compound & space group & system & method & remark & result & measured \\
\hline
PtPd4Ni4 intermetallic & I4/mmm & (100) facet, 8.0 Å film & DFT (PBEsol) & - & magnetization M 0.55 μB per atom & - \\
CrCuMn2O4F4 & Immm & - & r²SCAN+rVV10 & - & average volume per atom 10.5 Å³ per atom & - \\
In5Al3As8 & Cm & neutral In vacancy (site 2 of 5), 32-atom cell & PBEsol0 & doubtful: the moment doesn't fit the electron count, so bands are partly filled on this k-mesh & calculated largest gap near EF 0.395 eV; calculated occupied-unoccupied gap 0.000 eV; total spin magnetic moment of the cell 1.5 Bohr magnetons; largest single-site spin moment (m_max) 0.371 Bohr magnetons & - \\
Mg3La4Y intermetallic & P4/mmm & (110) facet, 5.4 Å film & HSE06 hybrid DFT & - & work function φ 3.20 eV & - \\
CdZn3Se3Te & R3m & silver-for-cadmium substitution (Ag_{Cd}), 1 in 4 & DFT-LDA & doubtful: it includes the strain energy of another functional's geometry & energy of substitution 1.38 eV & - \\
titanium manganese oxide TiMn2O6 & P-31m & neutral manganese vacancy defect (Vac_{Mn}), 27-atom cell & r2SCAN meta-GGA & not the ground state & total spin magnetic moment of the cell 11 Bohr magnetons; largest single-site spin moment (m_max) 2.540 Bohr magnetons & - \\
iridium oxide IrO3 & R-3c & (11-20) facet, 7.2 Å film & vdW-DF2 & - & work function φ 6.72 eV & - \\
B2CS & I-42d & - & HSEsol & - & calculated min. direct gap 2.128 eV & - \\
ZrSnS3Se & Cm & 2D slab, 1 layer & rVV10 & - & formation energy from the elements -0.88 eV atom⁻¹ & - \\
CdIn4As4Se & R3m & (11-20) surface, 6.5 Å film & DFT (PBEsol) & - & E_vac − E_VBM 5.01 eV & - \\
Mo2RhPt & Pmm2 & - & mBEEF & - & electronic DOS in a window of about ±0.4 eV centered on the Fermi energy 0.595 states/eV per atom & - \\
BeTe & F-43m & - & DSH & - & calculated largest gap near EF 2.972 eV; calculated occupied-unoccupied gap 2.972 eV & band gap 2.8 eV \\
Y2VRh3 intermetallic & R-3m & - & r2SCAN meta-GGA & - & average volume per atom 17.7 Å³ per atom & - \\
YbHg intermetallic & Pm-3m & - & HSE06 hybrid DFT & doubtful & electronic DOS in a window of about ±0.4 eV centered on the Fermi energy 0.438 states/eV per atom & - \\
cadmium selenide CdSe & P4_2/mnm & (100) facet, 11.1 Å film & HISS & - & calculated energy gap 2.41 eV & bulk CdSe (hexagonal, P63mc): band gap 1.74 eV \\
Sc3Ru2Co & - & (110) film, about 9 Å thick ({110} on the underlying cubic axes), with Rh for the outermost Co & BEEF-vdW & - & electronic DOS in a window of about ±0.2 eV centered on the Fermi energy 0.886 states/eV per atom & - \\
magnesium cobalt oxide MgCoO3 & R-3 & - & r²SCAN+rVV10 & - & largest single-site spin moment (m_max) 0.703 Bohr magnetons & - \\
calcium lead sulfide CaPb4S5 & I4/m & - & r²SCAN+SOC & - & calculated largest gap near EF 0.937 eV; calculated occupied-unoccupied gap 0.937 eV & - \\
Bi2SSe2 & R3m & - & MACE-MPA-0+D3(BJ) (machine-learned potential) & - & average volume per atom 27.3 Å³ per atom & - \\
zinc hafnium oxide Zn2HfO4 & C2/m & - & DFT (PBEsol) & - & electron band mass 0.34 m_e & - \\
ScPd4Au5 intermetallic & P-1 & (001) facet, 12.1 Å film & WC & doubtful: it includes the strain energy of another functional's geometry & γ_surf 1.61 J/m² & - \\
La5Rh2Au intermetallic & Fmmm & silver-for-rhodium substitution (Ag_{Rh}), 1 in 8 & SevenNet-0 (machine-learned potential) & doubtful: it relaxed to a cell whose proportions differ from the given one's by over 8% & energy of substitution 1.28 eV & - \\
strontium lutetium oxide SrLu2O4 & Cmcm & neutral interstitial krypton atom (Kr_{i}), 28-atom cell, from the pure elements & r²SCAN+SOC & - & defect formation energy 7.47 eV & - \\
Co3Cu5 intermetallic & P2/m & - & DFT (PBEsol) & - & average volume per atom 11.0 Å³ per atom & - \\